gaseous IrCl3 (10 Pa in 100 Pa of N2) was studied in ωB97M(2)//PBE0-D3(BJ) (remark: not checked against measurements; an entropy counts only the lowest spin's states; a ground state's spin is unsure), where its log10 of the equilibrium fraction of formula units that are monomers (100 °C) equals -10.5, its log10 of the equilibrium fraction of formula units that are monomers (200 °C) equals -6.7, its log10 of the equilibrium fraction of formula units that are monomers (300 °C) equals -4.2 and its log10 of the equilibrium fraction of formula units that are monomers (400 °C) equals -2.5.